Simulation summary

- PtCu3 (P4/mmm, no. 123), on the lattice of CoCu3: DFT-LDA density of states within about 0.2 eV of the Fermi level 0.401 states/eV per atom, mean Fermi velocity 7.363 10⁵ m/s
- SnSTe (P-6m2, no. 187): DFT-LDA density of states within about 0.2 eV of the Fermi level 0.431 states/eV per atom
- CuIn2 (P-3m1, no. 164), at 4 GPa: DFT (PBEsol) density of states within about 0.2 eV of the Fermi level 0.310 states/eV per atom, mean Fermi velocity 11.32 10⁵ m/s
- GeSiCSn (R3m, no. 160): DFT (PBE) density of states within about 0.2 eV of the Fermi level 0.231 states/eV per atom
- Cr3NiPb4 (P-3m1, no. 164): LAK density of states within about 0.2 eV of the Fermi level 0.594 states/eV per atom, spin polarisation near the Fermi level -10.29 %, largest spin moment on one atom 3.846 μB
- rutile-type IrO2: r2SCAN meta-GGA density of states within about 0.2 eV of the Fermi level 0.497 states/eV per atom
- CoNi3Ge2Si2 (Pm), +6.75% shear strain between [001] and [010]: AM05 density of states within about 0.2 eV of the Fermi level 0.303 states/eV per atom
- BaIn4Ge3 (P4/mmm): DFT (PBE) density of states within about 0.2 eV of the Fermi level 0.497 states/eV per atom
- SnGe (R-3m, no. 166), +3% biaxial strain in the (0001) plane, other dimensions held: DFT (PBE) density of states within about 0.2 eV of the Fermi level 0.191 states/eV per atom, mean Fermi velocity 4.894 10⁵ m/s
- SnCdSSe (Pm), +1.5% biaxial strain in the (001) plane: optB88-vdW density of states within about 0.2 eV of the Fermi level 0.055 states/eV per atom
- TiTaC2 (R3m, no. 160): DFT (PBE) density of states within about 0.2 eV of the Fermi level 0.358 states/eV per atom, mean Fermi velocity 4.830 10⁵ m/s
- Ir2NiRuAl4 (Cmmm, no. 65): DFT-LDA density of states within about 0.2 eV of the Fermi level 0.297 states/eV per atom
- MoC (P6_3/mmc, no. 194), at 10 GPa: DFT (PBE) density of states within about 0.2 eV of the Fermi level 0.377 states/eV per atom
- ScTiIr6B (F-43m): DFT (PBE) density of states within about 0.2 eV of the Fermi level 0.340 states/eV per atom
- HfCl3 (P6_3/mcm, no. 193), at 1.5 GPa: DFT-LDA (remark: doubtful) density of states within about 0.2 eV of the Fermi level 0.357 states/eV per atom
- ZnSe (P6_3/mmc, no. 194): WC density of states within about 0.2 eV of the Fermi level 0.102 states/eV per atom
- Pd3AuSn2 (P-3m1, no. 164), +1% uniaxial strain along [1-100]: DFT (PBEsol) density of states within about 0.2 eV of the Fermi level 0.357 states/eV per atom, energy relative to the unstrained cell 0.430 meV/atom, uniaxial stress, positive in tension 0.797 GPa
- Ni3Zn3Pb2 (Pmm2), on the lattice of Ni3Zn3Sn2: vdW-DF-cx density of states within about 0.2 eV of the Fermi level 0.421 states/eV per atom
- Ag2InGe (Fm-3m), on the lattice of Ni2InGe: DFT (PBEsol) density of states within about 0.2 eV of the Fermi level 0.465 states/eV per atom, mean Fermi velocity 8.145 10⁵ m/s
- CuZnSTe (R3m, no. 160): rSCAN density of states within about 0.2 eV of the Fermi level 0.387 states/eV per atom, mean Fermi velocity 4.786 10⁵ m/s
- CoNiAl2 (Pmc2_1, no. 26): DFT (PBE) density of states within about 0.2 eV of the Fermi level 0.653 states/eV per atom
- ZrMoTe8 (P422, no. 89): r2SCAN meta-GGA density of states within about 0.2 eV of the Fermi level 0.265 states/eV per atom
- MoRu (Amm2, no. 38): r2SCAN meta-GGA density of states within about 0.2 eV of the Fermi level 1.030 states/eV per atom
- FeCo9 (Amm2, no. 38): DFT-LDA density of states within about 0.2 eV of the Fermi level 1.045 states/eV per atom, spin polarisation near the Fermi level -51.27 %, largest spin moment on one atom 2.313 μB